{"formula": "(101) cobalt distannide surface", "sg": "I4/mcm, #140", "case": "4.1 Å thick layer", "xc": "r2SCAN", "surface energy σ [J/m²]": 0.8}
{"formula": "(110) niobium iron antimonide half-Heusler surface", "case": "4.2 Å thick layer", "xc": "PBE", "remark": "doubtful", "surface energy σ [J/m²]": 1.8}
{"formula": "SnGeO4", "sg": "I41/a", "case": "(001) surface, 5.4 Å film", "xc": "PBE", "remark": "doubtful: it includes the strain energy of another functional's geometry", "surface energy σ [J/m²]": 0.5}
{"formula": "(010) NbW2Mo3 surface", "sg": "Cmm2, #35", "case": "9.0 Å thick layer", "xc": "PBE", "surface energy σ [J/m²]": 2.9}
{"formula": "(010) BaSnS2 surface", "sg": "P2_1/c, #14", "case": "12.0 Å thick layer", "xc": "PET-OMAD-S+D3(BJ) (machine-learned potential)", "surface energy σ [J/m²]": 0.4}
{"formula": "(001) bismuth antimonide surface", "sg": "P2/m, #10", "case": "19.2 Å thick layer", "xc": "PET-MAD-S 1.6 (machine-learned potential)", "surface energy σ [J/m²]": 0.3}
{"formula": "(100) RuNiGeSi surface", "sg": "P2_1, #4", "case": "9.4 Å thick layer", "xc": "vdW-DF", "remark": "doubtful: it includes the strain energy of another functional's geometry", "surface energy σ [J/m²]": 1.2}
{"formula": "CoPd2Ni", "sg": "Pmmm", "case": "(110) surface, 6.4 Å film", "xc": "EAM (force field)", "surface energy σ [J/m²]": 1.6}
{"formula": "hcp Al", "sg": "P63/mmc", "case": "(10-10) surface, 19.7 Å film", "xc": "PBEsol", "surface energy σ [J/m²]": 0.9, "experimental value": "Al (Fm-3m): mean surface energy 1.08 J/m² (polycrystal)"}
{"formula": "(11-20) PbSnSSe surface", "sg": "R3m, #160", "case": "12.6 Å thick layer", "xc": "WC", "surface energy σ [J/m²]": 0.4}
{"formula": "(11-20) CuPt-ordered In0.5Ga0.5Sb surface", "case": "4.5 Å thick layer", "xc": "PET-OMat-S (machine-learned potential)", "surface energy σ [J/m²]": 0.3}
{"formula": "(100) KMnP surface", "sg": "P4/nmm, #129", "case": "5.7 Å thick layer", "xc": "PBE", "remark": "not the ground state", "surface energy σ [J/m²]": 0.7}
{"formula": "(110) body-centered cubic tantalum surface", "case": "4.7 Å thick layer", "xc": "r2SCAN", "remark": "doubtful: it includes the strain energy of another functional's geometry", "surface energy σ [J/m²]": 2.6, "experimental value": "Ta (Im-3m): mean surface energy 2.5 J/m² (solid at melting point)"}
{"formula": "(100) Hf2TaC3 surface", "sg": "C2/m, #12", "case": "13.6 Å thick layer", "xc": "PBE", "remark": "doubtful: it includes the strain energy of another functional's geometry", "surface energy σ [J/m²]": 1.7}
{"formula": "(11-20) TaSiC2 surface", "sg": "P3m1, #156", "case": "4.8 Å thick layer", "xc": "PBE", "surface energy σ [J/m²]": 1.9}
{"formula": "(11-20) ordered Rb3P0.5As0.5 surface", "sg": "P-6m2, #187", "case": "15.3 Å thick layer", "xc": "PET-OMAD-S (machine-learned potential)", "surface energy σ [J/m²]": 0.2}
{"formula": "(0001) beta-tin nitride surface", "case": "3.5 Å thick layer", "xc": "PBE", "surface energy σ [J/m²]": 0.8}
{"formula": "Nb2AsP", "sg": "Imm2", "case": "(100) surface, 5.0 Å film", "xc": "LDA", "surface energy σ [J/m²]": 2.8}
{"formula": "Ga3AlS6", "sg": "Cm", "case": "(010) surface, 5.5 Å film", "xc": "PBE", "remark": "doubtful: the cells may differ in a second way, such as a distortion that only some of them made, so their differences needn't come from the stated change", "surface energy σ [J/m²]": 0.2}
{"formula": "(010) ordered Ga0.5Al0.5BN2 surface", "sg": "Cm, #8", "case": "5.7 Å thick layer", "xc": "PBE", "remark": "doubtful: it includes the strain energy of another functional's geometry", "surface energy σ [J/m²]": 1.1}
{"formula": "Ti2CN", "sg": "P4/mmm", "case": "(110) surface, 8.5 Å film", "xc": "PBEsol", "surface energy σ [J/m²]": 1.6}
{"formula": "(100) orthorhombic perovskite strontium zirconate surface", "sg": "Pnma, #62", "case": "11.6 Å thick layer", "xc": "PW91", "remark": "doubtful: it includes the strain energy of another functional's geometry", "surface energy σ [J/m²]": 1.2}
{"formula": "(11-20) ordered Hg0.25Mg0.75S0.5Te0.5 surface", "sg": "P3m1, #156", "case": "4.3 Å thick layer", "xc": "PBEsol", "surface energy σ [J/m²]": 0.3}
{"formula": "(001) rock-salt scandium nitride surface", "sg": "Fm-3m, #225", "case": "20.1 Å thick layer", "xc": "PBEsol", "surface energy σ [J/m²]": 1.3}
{"formula": "(11-20) 2H-copper aluminum oxide surface", "case": "7.1 Å thick layer", "xc": "PBEsol", "surface energy σ [J/m²]": 1.5}
{"formula": "(010) ordered In0.25Ga0.75As surface", "sg": "Cm, #8", "case": "4.1 Å thick layer", "xc": "PBE", "remark": "doubtful: it includes the strain energy of another functional's geometry", "surface energy σ [J/m²]": 0.4}
{"formula": "HfTiO4", "sg": "C2/m", "case": "(100) surface, 5.0 Å film", "xc": "PBEsol", "surface energy σ [J/m²]": 1.1}
{"formula": "Ir2SbAsS2", "sg": "P21", "case": "(001) surface, 5.9 Å film", "xc": "PBEsol", "surface energy σ [J/m²]": 1.3}
{"formula": "(110) hafnium surface", "sg": "Fm-3m, #225", "case": "4.7 Å thick layer", "xc": "optB86b-vdW", "remark": "doubtful: it includes the strain energy of another functional's geometry", "surface energy σ [J/m²]": 2.0}
{"formula": "GeSiO4", "sg": "Cmmm", "case": "(100) surface, 6.1 Å film", "xc": "TPSS", "remark": "doubtful: it includes the strain energy of another functional's geometry", "surface energy σ [J/m²]": 0.9}
{"formula": "LaY", "sg": "P-6m2", "case": "(11-20) surface, 10.9 Å film", "xc": "PBEsol", "surface energy σ [J/m²]": 1.0}
{"formula": "(110) bcc iron surface", "sg": "Im-3m, #229", "case": "11.9 Å thick layer", "xc": "PBE", "remark": "doubtful: it includes the strain energy of another functional's geometry", "surface energy σ [J/m²]": 2.5, "experimental value": "Fe (Im-3m): mean surface energy 1.95 J/m²"}